Computed values

DFT (PBEsol) predicts that the (110) surface of BeTe (F-43m) (9.9 Å film) has a surface energy of 0.53 J/m².
rev-vdW-DF2 gives a 2D sheet of trigonal Ge₂SbBiS₅ (P3m1) (1 layer) (remark: doubtful) an electron affinity of 5.24 eV.
DFT (PBEsol) predicts that a (1 0 0)-oriented monoclinic Ni₂Al₅ surface (C2/m) (4.4 Å film) has a work function of 4.37 eV.
DFT (PBE) predicts that cubic La₃InC (Pm-3m) has a density of states within about 0.4 eV of the Fermi level of 0.734 states/eV per atom.
DFT (PBEsol) predicts that Si3C (Pmn21) has a volume of 14.7 Å³ per atom.
PET-OMat-S (machine-learned potential) predicts that a (1 1 0)-oriented zinc blende InSb surface (11.4 Å film) has a surface energy of 0.35 J/m².
rev-vdW-DF2 gives the (110) surface of IrCuAl2 (Cmme) (6.5 Å film) a density of states within about 0.2 eV of the Fermi level of 0.499 states/eV per atom.
DFT-LDA gives a 2D sheet of NbSnPtSe₄S₂ (remark: doubtful) a work function of 4.94 eV.